Calculated properties

Y3Se2S2 (001) surface (space group C2/m), film thickness 13.6 Å
functional: r²SCAN
theoretical band gap: 0.0 eV

Sn5Ge5Si6 (space group P1), neutral Sn vacancy (V_Sn) (site 3 of 5), cell size N_atoms = 32
functional: HSE06
theoretical gap between filled and empty levels: 0.000 eV

TiWC2 (space group P31m), Mn dopant on a Ti site (Mn_Ti) (3-fold site), 1 out of 9
functional: r²SCAN
density of states within about 0.4 eV of the Fermi level: 0.427 states/eV per atom

SrMg7Al5 (space group Cm), neutral Mg vacancy (next to 5 Al, 5 Mg and 2 Sr), 26-atom cell
functional: optB86b-vdW
density of states within about 0.4 eV of the Fermi level: 0.418 states/eV per atom

Fr2KYBr6 (space group Fm-3m)
functional: HSE06
theoretical widest gap near the Fermi level: 5.338 eV
theoretical gap between filled and empty levels: 5.338 eV

ZrTiPd2 (space group P4/mmm)
functional: PET-MAD-S 1.6 (machine-learned potential)
elastic constant C11: 111.0 GPa
elastic constant C12: 120.5 GPa
elastic constant C13: 127.0 GPa
elastic constant C33: 212.9 GPa
elastic constant C44: 52.58 GPa

SnLaMg (001) surface (space group I4/mmm), film thickness 8.2 Å
functional: HSE06
remark: doubtful: it includes the strain energy of another functional's geometry
surface energy: 0.6 J/m2

HfAgKF6 (space group P312), neutral He interstitial (He_i), cell size N_atoms = 27
functional: HSE03
theoretical widest gap near the Fermi level: 5.100 eV
theoretical gap between filled and empty levels: 5.100 eV